Task: estimate the HSE06 on r2SCAN geometries result for an O atom (bonded to 1 In and 2 Zn; 3.37 Å from the defect) at an O vacancy (charge +2; the missing O was bonded to 3 In and 1 Ga; nearest metals In at 2.4 Å, In at 2.6 Å, Ga at 2.7 Å, In at 3.0 Å and Zn at 3.6 Å) in InGaZnO$_{4}$ (amorphous, low density, 4.75 g/cm³) (remark: such values missed their lab check; a learned potential made the glass; the structure isn't a minimum in HSE06; includes a lasting rearrangement of the glass).
Answer: ¹⁷O quadrupolar coupling constant C_Q 6.42 MHz